- Au<sub>3</sub>NbSe<sub>2</sub>STe (Cm): revTPSS (remark: doubtful: it includes the strain energy of another functional's geometry) heat of formation -0.23 eV per atom
- ZrNbSe2Te2 (P2/m): HSE06+D3(BJ) (remark: without LO-TO splitting) highest Γ-point phonon frequency 285 cm^-1
- MgAu2O4 (I41/a): r²SCAN+D3(BJ) average volume per atom 11.7 Å3/atom
- MnCdZnO<sub>3</sub> (manganese cadmium zinc oxide) (P-3m1), constrained to the MgCdZnO<sub>3</sub> lattice: PBEsol+SOC magnetic moment per atom 0.83 μB per atom
- Ni3InSn2 (P6/mmm): r²SCAN electronic density of states near the Fermi level (within about 0.2 eV) 0.366 states/eV per atom
- Cs<sub>3</sub>TeO<sub>4</sub>H (P-43m): MACE-MPA-0 (machine-learned potential) lowest optical phonon frequency at Γ (imaginary shown as negative) 12.71 cm^-1
- K<sub>2</sub>ScF<sub>5</sub> (potassium scandium fluoride) (P4/mmm): SG4 heat of formation -3.30 eV per atom
- half-Heusler MgPtSb, (110)-plane biaxial strain: +1%: r²SCAN (remark: without LO-TO splitting) highest Γ-point phonon frequency 238 cm^-1